Simulation summary

[r²SCAN] Zr₂CuIn (I4/mmm): zirconium 4d occupation number per atom = 3.1, zirconium 4d band centre (filled states only, Fermi level at zero) = -1.52 eV, copper 3d occupation number per atom = 9.7, copper 3d band centre (filled states only, Fermi level at zero) = -3.44 eV, indium 5s occupation number per atom = 1.1, indium 5s band centre (filled states only, Fermi level at zero) = -6.36 eV
[r2SCAN+rVV10] C₂₂H₂₈I₄N₄O₂PtS₂ (P1̄): iodine 5p occupation number per atom = 5.1, normalized first moment of the occupied I 5p projected density of states about the VBM = -1.69 eV
[r²SCAN] Ru₅Si₃ (P6₃/mcm): ruthenium 4d occupation number per atom = 7.4, ruthenium 4d band centre (filled states only, Fermi level at zero) = -3.12 eV, silicon 3p occupation number per atom = 2.6, silicon 3p band centre (filled states only, Fermi level at zero) = -5.03 eV
[r²SCAN] YBiPuO₂ (I4mm): plutonium 6d occupation number per atom = 1.6, plutonium 6d band centre (filled states only, Fermi level at zero) = -4.58 eV, plutonium 5f occupation number per atom = 5.2, plutonium 5f band centre (filled states only, Fermi level at zero) = -1.18 eV, oxygen 2p occupation number per atom = 4.8, oxygen 2p band centre (filled states only, Fermi level at zero) = -5.07 eV
[r²SCAN] Hf₂CSb (R3̄m): hafnium 5d occupation number per atom = 3.0, carbon 2p occupation number per atom = 3.4, carbon 2p band centre (filled states only, Fermi level at zero) = -3.87 eV, antimony 5s occupation number per atom = 1.6, antimony 5s band centre (filled states only, Fermi level at zero) = -10.01 eV, antimony 5p occupation number per atom = 3.6
[r²SCAN] Na₃CeY₂S₆ (C2/m): cerium 5d occupation number per atom = 1.8, cerium 4f occupation number per atom = 1.2, normalized first moment of the occupied Ce 4f projected density of states about the VBM = -0.30 eV, yttrium 4d occupation number per atom = 1.7, sulfur 3p occupation number per atom = 4.9, normalized first moment of the occupied S 3p projected density of states about the VBM = -3.33 eV
[r²SCAN] Ba₂V₂O₇ (P1̄): barium 5p occupation number per atom = 5.9, normalized first moment of the occupied Ba 5p projected density of states about the VBM = -9.83 eV, vanadium 3d occupation number per atom = 3.0, normalized first moment of the occupied V 3d projected density of states about the VBM = -2.71 eV, oxygen 2p occupation number per atom = 4.9, normalized first moment of the occupied O 2p projected density of states about the VBM = -1.71 eV
[r²SCAN] Mn₂VAl (P4/mmm): manganese 3d occupation number per atom = 5.7, manganese 3d band centre (filled states only, Fermi level at zero) = -2.89 eV, vanadium 3d occupation number per atom = 3.9, vanadium 3d band centre (filled states only, Fermi level at zero) = -2.13 eV, aluminum 3p occupation number per atom = 2.8, aluminum 3p band centre (filled states only, Fermi level at zero) = -3.46 eV
[r²SCAN] KNaCmNbO5 (P4/nmm): potassium 3p occupation number per atom = 6.0, normalized first moment of the occupied K 3p projected density of states about the VBM = -13.80 eV, per-atom curium 6d orbital population (occupied states) = 1.1, mean energy of filled Cm 6d states referenced to the top of the valence band = -3.77 eV, per-atom curium 5f orbital population (occupied states) = 7.1, mean energy of filled Cm 5f states referenced to the top of the valence band = -1.26 eV
[r²SCAN] VSb (Pnma): vanadium 3d occupation number per atom = 3.9, normalized first moment of the occupied V 3d projected density of states about the VBM = -1.36 eV, antimony 5s occupation number per atom = 1.6, normalized first moment of the occupied Sb 5s projected density of states about the VBM = -9.50 eV, antimony 5p occupation number per atom = 3.7, normalized first moment of the occupied Sb 5p projected density of states about the VBM = -2.89 eV
[r2SCAN+U+rVV10] K₂LiMoCl₆ (R3̄m): potassium 3p occupation number per atom = 6.0, normalized first moment of the occupied K 3p projected density of states about the VBM = -12.45 eV, molybdenum 4d occupation number per atom = 4.6, normalized first moment of the occupied Mo 4d projected density of states about the VBM = -2.68 eV, chlorine 3p occupation number per atom = 5.6, normalized first moment of the occupied Cl 3p projected density of states about the VBM = -2.30 eV
[r²SCAN] ThZn₃Ga (I4mm): gallium 4s occupation number per atom = 1.3, gallium 4s band centre (filled states only, Fermi level at zero) = -6.80 eV, gallium 4p occupation number per atom = 3.0, gallium 4p band centre (filled states only, Fermi level at zero) = -2.72 eV
[r²SCAN] Sr₄Ni₃C₅ (C2/m): nickel 3d occupation number per atom = 8.8, nickel 3d band centre (filled states only, Fermi level at zero) = -2.06 eV, carbon 2p occupation number per atom = 3.5, carbon 2p band centre (filled states only, Fermi level at zero) = -4.74 eV
[r2SCAN+rVV10] Ba₆In₂OF (Fm3̄m): barium 5p occupation number per atom = 5.9, barium 5p band centre (filled states only, Fermi level at zero) = -14.27 eV, indium 5s occupation number per atom = 1.6, indium 5s band centre (filled states only, Fermi level at zero) = -4.62 eV, indium 5p occupation number per atom = 3.4, indium 5p band centre (filled states only, Fermi level at zero) = -0.57 eV
[r²SCAN] Ta₅V₅Ga₆ (Pm): tantalum 5d occupation number per atom = 4.0, tantalum 5d band centre (filled states only, Fermi level at zero) = -2.10 eV, vanadium 3d occupation number per atom = 3.9, vanadium 3d band centre (filled states only, Fermi level at zero) = -1.52 eV, gallium 4s occupation number per atom = 1.1, gallium 4s band centre (filled states only, Fermi level at zero) = -7.12 eV
[r²SCAN] β-V₂H (C2/m): vanadium 3d occupation number per atom = 4.0, vanadium 3d band centre (filled states only, Fermi level at zero) = -1.50 eV, hydrogen 1s occupation number per atom = 1.2, hydrogen 1s band centre (filled states only, Fermi level at zero) = -7.18 eV
[r2SCAN+rVV10] Y₄P₂Se (R3̄m): yttrium 4d occupation number per atom = 2.0, yttrium 4d band centre (filled states only, Fermi level at zero) = -2.75 eV, phosphorus 3p occupation number per atom = 3.9, phosphorus 3p band centre (filled states only, Fermi level at zero) = -3.19 eV, selenium 4p occupation number per atom = 4.7, selenium 4p band centre (filled states only, Fermi level at zero) = -4.61 eV
[r²SCAN] Ag₃PdF₆ (P2₁/c): silver 4d occupation number per atom = 9.9, normalized first moment of the occupied Ag 4d projected density of states about the VBM = -1.59 eV, palladium 4d occupation number per atom = 8.0, normalized first moment of the occupied Pd 4d projected density of states about the VBM = -3.40 eV, fluorine 2p occupation number per atom = 5.6, normalized first moment of the occupied F 2p projected density of states about the VBM = -4.76 eV
[r²SCAN] KNa₂ (P6₃/mmc): potassium 3p occupation number per atom = 6.0, potassium 3p band centre (filled states only, Fermi level at zero) = -16.03 eV
[r²SCAN] CsK(BH₄)₂ (R3̄m): cesium 5p occupation number per atom = 6.0, normalized first moment of the occupied Cs 5p projected density of states about the VBM = -5.57 eV, potassium 3p occupation number per atom = 6.0, normalized first moment of the occupied K 3p projected density of states about the VBM = -10.80 eV, boron 2p occupation number per atom = 2.8, normalized first moment of the occupied B 2p projected density of states about the VBM = -0.47 eV
[r2SCAN+rVV10] Y₈As₃Se₄ (C2/m): yttrium 4d occupation number per atom = 2.1, arsenic 4s occupation number per atom = 1.5, arsenic 4s band centre (filled states only, Fermi level at zero) = -11.40 eV, arsenic 4p occupation number per atom = 3.9, arsenic 4p band centre (filled states only, Fermi level at zero) = -3.27 eV, selenium 4p occupation number per atom = 4.6
[r²SCAN] LaNiIr₂ (R3̄m): lanthanum 5d occupation number per atom = 2.3, lanthanum 5d band centre (filled states only, Fermi level at zero) = -2.97 eV, lanthanum 4f occupation number per atom = 0.3, lanthanum 4f band centre (filled states only, Fermi level at zero) = -1.92 eV, nickel 3d occupation number per atom = 8.8, nickel 3d band centre (filled states only, Fermi level at zero) = -1.79 eV
[r2SCAN+rVV10] SrBrCl (P21/m): bromine 4p occupation number per atom = 5.8, normalized first moment of the occupied Br 4p projected density of states about the VBM = -0.95 eV, chlorine 3p occupation number per atom = 5.8, normalized first moment of the occupied Cl 3p projected density of states about the VBM = -1.15 eV
[r²SCAN] SrMg₂Ge₂ (I4/mmm): germanium 4s occupation number per atom = 1.6, germanium 4s band centre (filled states only, Fermi level at zero) = -8.77 eV, germanium 4p occupation number per atom = 4.0, germanium 4p band centre (filled states only, Fermi level at zero) = -2.58 eV
[r²SCAN] ScRh₂IrB (P4/mmm): scandium 3d occupation number per atom = 1.7, scandium 3d band centre (filled states only, Fermi level at zero) = -2.63 eV, rhodium 4d occupation number per atom = 8.3, rhodium 4d band centre (filled states only, Fermi level at zero) = -2.90 eV, iridium 5d occupation number per atom = 8.0, iridium 5d band centre (filled states only, Fermi level at zero) = -3.15 eV
[r2SCAN+U] CsMnCl3·2H2O (Pcca): hydrogen 1s occupation number per atom = 0.4, normalized first moment of the occupied H 1s projected density of states about the VBM = -7.64 eV, chlorine 3p occupation number per atom = 5.7, normalized first moment of the occupied Cl 3p projected density of states about the VBM = -1.88 eV
[r2SCAN+rVV10] C₁₂H₁₄MgN₄O₁₀ (P1̄): carbon 2p occupation number per atom = 2.4, normalized first moment of the occupied C 2p projected density of states about the VBM = -5.18 eV, oxygen 2p occupation number per atom = 4.8, normalized first moment of the occupied O 2p projected density of states about the VBM = -2.73 eV, nitrogen 2p occupation number per atom = 3.7, normalized first moment of the occupied N 2p projected density of states about the VBM = -6.10 eV
[r²SCAN] h-BaTiO₃: barium 5p occupation number per atom = 5.9, normalized first moment of the occupied Ba 5p projected density of states about the VBM = -10.41 eV, titanium 3d occupation number per atom = 2.0, normalized first moment of the occupied Ti 3d projected density of states about the VBM = -3.12 eV, oxygen 2p occupation number per atom = 5.1, normalized first moment of the occupied O 2p projected density of states about the VBM = -2.11 eV
[r²SCAN] Ti₆Co₁₆Si₇ (Fm3̄m): titanium 3d occupation number per atom = 2.9, titanium 3d band centre (filled states only, Fermi level at zero) = -1.85 eV, cobalt 3d occupation number per atom = 7.9, cobalt 3d band centre (filled states only, Fermi level at zero) = -2.19 eV, silicon 3p occupation number per atom = 3.2, silicon 3p band centre (filled states only, Fermi level at zero) = -4.38 eV
[r²SCAN] Rh₂MnAl (P4/mmm): rhodium 4d occupation number per atom = 8.5, rhodium 4d band centre (filled states only, Fermi level at zero) = -2.74 eV, manganese 3d occupation number per atom = 5.5, manganese 3d band centre (filled states only, Fermi level at zero) = -2.80 eV, aluminum 3p occupation number per atom = 2.2, aluminum 3p band centre (filled states only, Fermi level at zero) = -3.83 eV
[r²SCAN] LaAu5Al2 (Immm): aluminum 3p occupation number per atom = 2.4, aluminum 3p band centre (filled states only, Fermi level at zero) = -3.60 eV
[r²SCAN] Pd₅GaBi (P4/mmm): palladium 4d occupation number per atom = 9.3, palladium 4d band centre (filled states only, Fermi level at zero) = -2.98 eV, gallium 4s occupation number per atom = 1.2, gallium 4s band centre (filled states only, Fermi level at zero) = -6.82 eV, gallium 4p occupation number per atom = 2.0, gallium 4p band centre (filled states only, Fermi level at zero) = -4.10 eV